Calculations on the elementary step CH3OH* → CH3* + OH* on Rh(111) at an F precoverage of 11.9 nm⁻² (1.01 nm² cell) with harmonic transition-state theory on RPBE//rev-vdW-DF2 yield a log10 of the forward rate constant in s⁻¹ at 200 °C of -19.5, a log10 of the forward rate constant in s⁻¹ at 300 °C of -13.8, a log10 of the forward rate constant in s⁻¹ at 400 °C of -9.7, a log10(k_rev/s⁻¹) at 300 °C, per site at unit coverages of -1.5 and a log10 γ (reaction probability per gas-phase collision with the surface, no blocking by the layer, 300 °C) of -27.5.

Calculations on the point defect Ca_{V} in V2AlC (vanadium aluminium carbide) [P63/mmc] with r²SCAN yield an atomic magnetic moment of calcium of 0 Bohr magnetons, a relaxation volume of 13.9 Å^3, a closest Ca-C contact of 2.29 Å, a closest Ca-Al contact of 2.72 Å and a closest Ca-V contact of 2.95 Å.

With r²SCAN, we obtain for the point defect Sb_{Zn} in ZnTe (zinc telluride) (net spin 1 μB at charge 0 and 0 μB at charge -1) (remark: one vibration describes it poorly; such values missed their lab check) a mean number of phonons emitted (Huang–Rhys factor) on relaxing in charge state 0 from the charge -1 geometry of 47, an effective harmonic phonon energy of the q = 0 potential energy curve in the 0/-1 configuration coordinate diagram of 14 meV, a mean number of phonons emitted (Huang–Rhys factor) on relaxing in charge state -1 from the charge 0 geometry of 37, an effective harmonic phonon energy of the q = -1 potential energy curve in the 0/-1 configuration coordinate diagram of 13 meV and a full width at half maximum of the emission band at 0 K for hole capture at charge -1 of 0.10 eV.

With r2SCAN on HSE06 geometries, we obtain for the point defect Ti_{B} in zinc-blende boron nitride (charge -1, spin 1, about Td symmetry, nucleus: B with 4 N at 1.56 to 1.57 Å, 4.42 Å from the atom with the most spin, mean of 24 alike) a nuclear quadrupole coupling constant of ¹¹B of -0.07 MHz and a spin-up minus spin-down electron count in the atom's Voronoi cell of 0.002 electrons.

With HSE06 on r2SCAN+rVV10 geometries, we obtain for zinc blende AlN with Sr on 12.5% of the cation sites and Si on 12.5% of the cation sites (stress-free, one quasi-random Al36Sr6Si6N48 cell) (remark: not checked against measurements) a valence-band maximum relative to that of the wurtzite phase, aligned at the anions of -0.25 eV and a CBM relative to wurtzite CBM (aligned at the anions) of -0.25 eV.

With RPBE on rescaled r2SCAN geometries, we obtain for the Mn_Cu–Ti_Cu defect pair in Cu (copper) [Fm-3m] (108-site supercell, 2.67 Å apart, on lattice sites 2.53 Å apart, sharing 4 host neighbours, antiparallel moments) (remark: the same calculation in r2SCAN missed its lab check on indium's pairs in Cu and Ag) a pair binding energy (positive when binding is favorable) of -0.014 eV.

Calculations on the aqueous cleavage of the Si-O bond of Si(C6H5)(OH)2-OSiH3 (a cluster model of a low-k film or a silane's monolayer) by HF (3 further explicit waters, etchant at 1 mol/L, associative path) with LC-ωPBE-D3(BJ)/SMD//B3LYP-D4 (remark: this method missed its lab check) yield a Gibbs energy of activation at 25 °C taken as the largest increase from the reactants or any preceding minimum of 53.9 kJ mol⁻¹ and a log10 of the pseudo-first-order Eyring rate constant per bond in s⁻¹ at 25 °C and 1 mol/L etchant of 3.3.

Calculations on In on Zn's site in zinc-blende ZnSe [F-43m] (charge +1) with r²SCAN yield an avg. Bader charge (4 Se sites, 2.6 Å from defect center) of -0.79 e and an avg. Bader charge (12 Zn sites, 4.1 Å from defect center) of 0.80 e.